DFT results

Calculations on (CH₃)₂NNH₂* → N(CH₃)₂* + NH₂* on C₆H₆/Mo(110) (C₆H₆ precoverage = 1.7 nm⁻²) (1.75 nm² of surface per periodic cell) with rev-vdW-DF2 (remark: this method missed its lab check on clean surfaces' barriers; any barrier to entering the layer is left out) yield an energy of the transition state relative to the gas-phase reactant of -1.13 eV.
With LAK on r²SCAN geometries, we obtain for an O atom (bonded to 2 Ga and 1 Zn; 3.17 Å from the defect) at an O vacancy holding one H (charge +1; as H on metal; the missing O was bonded to 1 In, 2 Ga and 1 Zn; nearest metals Ga at 2.0 Å, Zn at 2.1 Å, In at 2.3 Å, Ga at 2.4 Å and Ga at 3.4 Å) in amorphous mixed oxide of indium, gallium and zinc in the atomic proportions 2:3:1 (remark: such values missed their lab check; a learned potential made the glass; includes a lasting rearrangement of the glass) a quadrupole coupling C_Q of ¹⁷O of 4.96 MHz.